DFT results

compound & symmetry & case & theory & remark & result \\
\hline
zinc-blende SiGe & F-43m & Se on Si's site, an ordered alloy, net spin 1 μB at charge +1 and 0 μB at charge 0 & DD-r2SCAN & - & transition level above valence band (+1/0) 0.74 eV; transition level below conduction band (+1/0) 0.35 eV \\
180° domain wall on (010) in ferroelectric orthorhombic Pca2_1 ZrO$_2$ with Mg substituted for Zr at the wall & - & with the tetragonal pattern reversed and the polar layers in register, which is locally Pbca, charge -2, defect at (0, 0, 0) of the non-polar parent's cell, one defect per 54 Å² of wall & PBEsol on r2SCAN+rVV10 geometries & not checked against measurements; uncorrected for its images' field, which can attract the wall & binding energy to the wall (positive if they attract) 0.039 eV; size of its energy difference between the two domains 0.000 eV \\
splitting of CHCHCCC* into CHCHC* + C2* on the mixed nickel/silicon-terminated NiSi(111) surface & - & - & rev-vdW-DF2 & this method missed its lab check; the surface itself rearranges & activation barrier from the adsorbed reactant 1.76 eV \\
amorphous In-Ga-Zn oxide (In:Ga:Zn = 1:3:2) & - & O atom (bonded to 3 Ga; to 2 Ga and 1 Zn without the defect; 2.39 Å from the defect) at an O vacancy holding two H (charge 0; as two H on metals; the missing O was bonded to 1 Ga and 3 Zn; nearest metals Ga at 1.8 Å, Zn at 2.0 Å, Zn at 2.2 Å, Zn at 2.2 Å and Ga at 3.0 Å) & HSE06 on r2SCAN geometries & such values missed their lab check; a learned potential made the glass & quadrupole coupling C_Q of ¹⁷O 5.81 MHz \\
bixbyite In2O3 & Ia-3 & F on O's site next to interstitial F, charge +1, spin 1/2, about C1 symmetry, nucleus: F with 3 In at 2.12 to 2.28 Å and 1 F at 2.41 Å, part of the defect, 4.31 Å from the atom with the most spin & r2SCAN on HSE06 geometries & - & net spin on the atom (in its Voronoi cell) 0.000 electrons \\
Br adlayer on the Si-terminated NbSi$_2$(10$\bar{1}$2) surface & - & 1.53 nm² cell & optB88-vdW//rev-vdW-DF2 & not checked against measurements; the surface itself rearranges; may be far too high, as forms that rebuild the surface were set aside & mean formation energy per adsorbate (10.4 per nm², against Br2(g)) -1.35 eV \\
uncovered (111) face of rhodium & - & B atom (in BCl2; bonded to 2 Cl, and to 2 Rh of the surface) of reacted BCl3 (split into BCl2 (on Rh) and Cl (on Rh)), coverage 1.01 per nm² & RPBE ΔSCF on r2SCAN+rVV10 geometries & not checked against measurements; other products may be lower & core-level B 1s binding-energy shift (relative to B bonded to 3 Cl in gaseous BCl3, after adding the adsorbate-free surface's work function) -4.78 eV \\
ZnGaInO$_4$ & P2/m, monoclinic & V$_\text{In}$-H$_\text{i}$ pair, with its cations ordered, in its lowest form at each charge & HSE06 & not checked against measurements & relaxation volume (charge -2, Fermi level at the valence band top) 0.4 Å³; relaxation volume (charge -2, Fermi level at the conduction band bottom) -7.0 Å³; slope of the formation energy with tensile biaxial strain in the (001) plane (charge -2, Fermi level at the valence band top) -40 meV/%; slope of the formation energy with tensile strain under uniaxial stress along [100] (charge -2, Fermi level at the valence band top) 12 meV/% \\
isolated He⁰–Lu⁰ atom pair & - & lowest electronic state found, the interaction energy over the bare nuclei's repulsion & scalar-relativistic r2SCAN & not checked against measurements & screening function (0.1 Å apart) 0.434; screening function (0.125 Å apart) 0.372; screening function (0.15 Å apart) 0.320; screening function (0.2 Å apart) 0.238; screening function (0.25 Å apart) 0.180; screening function (0.3 Å apart) 0.140 \\
zinc-blende SiC & - & Li$_\text{Si}$ center, neutral, 3 unpaired electrons & PBEsol (partly with r2SCAN force constants) + T-matrix and Boltzmann transport & the same calculation in r2SCAN missed its lab check; leaves out scattering by the defect's spin or reorientation; may not be converged in the phonon mesh; the change in the bonds probably reaches beyond the atoms calculated; from a small supercell, whose images affect the defect strongly & lattice thermal conductivity at 300 K (1e17 defects/cm³) 482 W/(m K); lattice thermal conductivity at 300 K (1e18 defects/cm³) 471 W/(m K); lattice thermal conductivity at 300 K (1e19 defects/cm³) 395 W/(m K); lattice thermal conductivity at 300 K (1e20 defects/cm³) 212 W/(m K) \\
wurtzite GaN & P6$_3$mc, hexagonal & W$_\text{i}$ center & HSE06 & a lower state may be missing; this method missed its lab check on levels & zero phonon line (electron capture at charge +3) 1.71 eV; relaxation energy (electron capture at charge +3) 1.17 eV \\
m-HfO$_2$ & - & Ni$_\text{Hf}$ center, charge +1, spin 1/2, about C1 symmetry, nucleus: O with 3 Hf at 2.03 to 2.16 Å, 3.01 Å from the atom with the most spin & r2SCAN on HSE06 geometries & a lower, rearranged state exists; the ground state is unsure; in a test radical the isotropic part was over 25% off the all-electron value & isotropic ¹⁷O hyperfine coupling a -4.27 MHz; axial ¹⁷O hyperfine coupling b (A∥ = a + 2b) -4.64 MHz \\